Simulation summary

TASK run on a Si vacancy near the interface of pseudomorphic Si0.5Ge0.5 on Si(001), 2.0 Å into the Si from interface 1, at a site bonded to 4 Si (remark: one site in one model; a metastable level in HSE06; a nearby site is lower; a lower state of another sort isn't counted; the same calculation in HSE06 missed its lab check) finished: 0/-1 CTL relative to the Si0.5Ge0.5 VBM = 0.16 eV, -1/-2 CTL relative to the Si0.5Ge0.5 VBM = 0.06 eV